Calculated properties

| compound | space group | method | result |
|---|---|---|---|
| AuBa8Sb5 | I-4 | r2SCAN+rVV10 | V/N 40 Å³/atom |
| PtCa2Ra | Cmcm | r2SCAN+rVV10 | ρ 5.87 g cm⁻³; E_compound − E_competing phases 83 meV atom⁻¹; energy of cohesion 3.57 eV/atom; electronic density of states at the Fermi level N(E_F) 0.52 per eV per atom |